Q: What does r2SCAN+U give for CuSbAsO$_6$ (space group #15)?
A: The minimum arsenic–oxygen bond distance d$_{min}$ is 1.81 Å, the minimum antimony–oxygen bond distance d$_{min}$ is 1.95 Å and the minimum copper–oxygen bond distance d$_{min}$ is 1.98 Å.

Task: estimate the r2SCAN meta-GGA result for Ca2Ni2Al (space group Immm).
Answer: minimum nickel–aluminum bond distance d$_{min}$ 2.40 Å and minimum calcium–nickel bond distance d$_{min}$ 3.00 Å

Task: estimate the r2SCAN+U result for Li$_4$FeVTe$_2$O$_{12}$ (space group #1).
Answer: minimum vanadium–oxygen bond distance d$_{min}$ 1.72 Å, minimum tellurium–oxygen bond distance d$_{min}$ 1.86 Å, minimum lithium–oxygen bond distance d$_{min}$ 1.93 Å and minimum iron–oxygen bond distance d$_{min}$ 1.94 Å

Q: What does r2SCAN meta-GGA give for Y$_8$As$_4$S$_3$ (space group #12)?
A: The minimum yttrium–arsenic bond distance d$_{min}$ is 2.81 Å and the minimum yttrium–sulfur bond distance d$_{min}$ is 2.82 Å.

Q: What does r2SCAN+rVV10 give for C$_4$H$_{10}$K$_2$O$_{12}$P$_4$Zn$_2$ (space group #2)?
A: The minimum hydrogen–oxygen bond distance d$_{min}$ is 1.07 Å, the minimum hydrogen–carbon bond distance d$_{min}$ is 1.09 Å, the minimum phosphorus–oxygen bond distance d$_{min}$ is 1.52 Å, the minimum zinc–oxygen bond distance d$_{min}$ is 1.92 Å and the minimum potassium–oxygen bond distance d$_{min}$ is 2.64 Å.

Q: What does r2SCAN+U+rVV10 give for RbFe$_2$Cl$_6$ (space group #5)?
A: The minimum iron–chlorine bond distance d$_{min}$ is 2.17 Å and the minimum rubidium–chlorine bond distance d$_{min}$ is 3.21 Å.

Q: What does r2SCAN meta-GGA give for ScIn2NpO8 (space group Cmmm)?
A: The minimum neptunium–oxygen bond distance d$_{min}$ is 2.00 Å, the minimum scandium–oxygen bond distance d$_{min}$ is 2.03 Å and the minimum indium–oxygen bond distance d$_{min}$ is 2.10 Å.

Q: What does r2SCAN+U give for Ba$_2$UO$_4$ (space group #55)?
A: The minimum uranium–oxygen bond distance d$_{min}$ is 2.18 Å and the minimum barium–oxygen bond distance d$_{min}$ is 2.66 Å.

Task: estimate the r2SCAN+rVV10 result for C$_8$H$_{14}$CuO$_{12}$ (space group #4).
Answer: minimum hydrogen–oxygen bond distance d$_{min}$ 0.97 Å, minimum hydrogen–carbon bond distance d$_{min}$ 1.09 Å, minimum carbon–oxygen bond distance d$_{min}$ 1.22 Å and minimum copper–oxygen bond distance d$_{min}$ 1.91 Å

Q: What does r2SCAN meta-GGA give for Ta$_6$RhPt$_5$ (space group #71)?
A: The NN Pt–Pt separation is 2.80 Å, the NN Ta–Ta separation is 2.80 Å and the minimum rhodium–platinum bond distance d$_{min}$ is 2.81 Å.

Task: estimate the r2SCAN meta-GGA result for W2RhPt (space group P4/mmm).
Answer: minimum rhodium–platinum bond distance d$_{min}$ 2.72 Å and NN W–W separation 2.72 Å

Task: estimate the r2SCAN+rVV10 result for Cs$_2$HgI$_2$Br$_2$ (space group #11).
Answer: minimum mercury–bromine bond distance d$_{min}$ 2.70 Å, minimum mercury–iodine bond distance d$_{min}$ 2.75 Å and minimum cesium–bromine bond distance d$_{min}$ 3.61 Å

Task: estimate the r2SCAN+U+rVV10 result for LiFe$_3$Cl$_9$ (space group #9).
Answer: minimum iron–chlorine bond distance d$_{min}$ 2.13 Å and minimum lithium–chlorine bond distance d$_{min}$ 2.29 Å

Task: estimate the r2SCAN+rVV10 result for BiSn4Se7 (space group Cm).
Answer: minimum tin–selenium bond distance d$_{min}$ 2.67 Å and minimum bismuth–selenium bond distance d$_{min}$ 2.77 Å

Q: What does r2SCAN meta-GGA give for Sr$_2$H$_3$Cl (space group #164)?
A: The minimum strontium–hydrogen bond distance d$_{min}$ is 2.40 Å, the NN H–H separation is 2.62 Å and the minimum strontium–chlorine bond distance d$_{min}$ is 3.15 Å.

Q: What does r2SCAN+U give for SrEuNiWO6 (space group F-43m)?
A: The minimum tungsten–oxygen bond distance d$_{min}$ is 1.91 Å, the minimum nickel–oxygen bond distance d$_{min}$ is 2.03 Å, the minimum europium–oxygen bond distance d$_{min}$ is 2.79 Å and the minimum strontium–oxygen bond distance d$_{min}$ is 2.79 Å.

Q: What does r2SCAN meta-GGA give for Mg$_{14}$HfBi (space group #187)?
A: The minimum magnesium–hafnium bond distance d$_{min}$ is 3.10 Å, the NN Mg–Mg separation is 3.12 Å and the minimum magnesium–bismuth bond distance d$_{min}$ is 3.19 Å.

Q: What does r2SCAN+U give for wolframite-type iron tungstate?
A: The minimum tungsten–oxygen bond distance d$_{min}$ is 1.79 Å and the minimum iron–oxygen bond distance d$_{min}$ is 2.08 Å.

Task: estimate the r2SCAN+rVV10 result for Na$_3$Ba$_2$PaS$_6$ (space group #12).
Answer: minimum protactinium–sulfur bond distance d$_{min}$ 2.65 Å, minimum sodium–sulfur bond distance d$_{min}$ 2.85 Å and minimum barium–sulfur bond distance d$_{min}$ 3.08 Å

Task: estimate the r2SCAN meta-GGA result for CaMg$_9$Ag$_2$ (space group #141).
Answer: minimum magnesium–silver bond distance d$_{min}$ 2.87 Å and minimum calcium–magnesium bond distance d$_{min}$ 3.69 Å

Q: What does r2SCAN meta-GGA give for La$_2$MnCo$_3$As$_4$ (space group #115)?
A: The minimum cobalt–arsenic bond distance d$_{min}$ is 2.36 Å, the minimum manganese–arsenic bond distance d$_{min}$ is 2.56 Å and the minimum lanthanum–arsenic bond distance d$_{min}$ is 3.11 Å.

Q: What does r2SCAN+U give for KMnHP$_3$O$_{10}$ (space group #15)?
A: The minimum hydrogen–oxygen bond distance d$_{min}$ is 1.20 Å, the minimum phosphorus–oxygen bond distance d$_{min}$ is 1.49 Å, the minimum manganese–oxygen bond distance d$_{min}$ is 1.92 Å and the minimum potassium–oxygen bond distance d$_{min}$ is 2.86 Å.

Q: What does r2SCAN+rVV10 give for C$_{16}$H$_{16}$N$_2$O$_2$S (space group #2)?
A: The minimum hydrogen–nitrogen bond distance d$_{min}$ is 1.02 Å, the minimum carbon–hydrogen bond distance d$_{min}$ is 1.08 Å, the minimum carbon–oxygen bond distance d$_{min}$ is 1.24 Å, the minimum carbon–nitrogen bond distance d$_{min}$ is 1.34 Å, the NN C–C separation is 1.38 Å and the minimum carbon–sulfur bond distance d$_{min}$ is 1.67 Å.

Q: What does r2SCAN+rVV10 give for C17H17N3 (space group P-1)?
A: The minimum carbon–hydrogen bond distance d$_{min}$ is 1.08 Å, the NN N–N separation is 1.31 Å, the minimum carbon–nitrogen bond distance d$_{min}$ is 1.35 Å and the NN C–C separation is 1.38 Å.